Calculations on Ca2La4Hf2ON (I4/mmm) with DFT-PBEsol yield a volume of 24.3 Å³/atom.

With DD-r2SCANH, we obtain for Zr2S4Br3Cl (P1) a theoretical band gap of 3.02 eV.

With vdW-DF3-opt1, we obtain for GaAl3N4 (R3m) (at 12 GPa) a volume of 10.2 Å³/atom.

Calculations on Ca3ZnN2O (P4/mmm) with DFT (LDA) yield a volume of 14.5 Å³/atom.

With DFT-PBEsol, we obtain for Rb1 Sb1 Te2 (R-3m, #166) a formation energy of -0.51 eV/atom.

With DFT-r2SCAN, we obtain for ordered Mg₀.₅Zn₀.₅S₀.₂₅Te₀.₇₅ (Pmm2, #25) ([100] axis strained by +3%, remaining dimensions unchanged) a static dielectric constant of 10.4.

Calculations on CaPb2SnTe4 (P2/m) with DFT-r2SCAN yield a lattice constant a of 7.924 Å, a lattice constant b of 4.567 Å, a lattice constant c of 7.926 Å, a density of 6.652 g/cm³, a mean distance to the nearest neighbour of 3.215 Å and a β of the conventional cell of 109.4 °.

With r2SCAN+rVV10, we obtain for Co2 N1 (Pnnm, #58) ((001) plane strained biaxially by +1.6%) a density of states within about 0.2 eV of the Fermi level of 0.797 states/eV per atom, an energy relative to the unstrained cell of 5.744 meV/atom and a mean in-plane stress, positive in tension of 6.463 GPa.